DFT results

InGaAl3As5 (R3m, #160)
functional: DFT (PBEsol)
C13: 35.83 GPa
C33: 134.4 GPa
C44: 32.41 GPa
Poisson's ratio (Voigt–Reuss–Hill average): 0.269
estimated Vickers hardness (empirical correlation): 5.571 GPa
longitudinal wave velocity of the polycrystalline aggregate: 5.116 km s⁻¹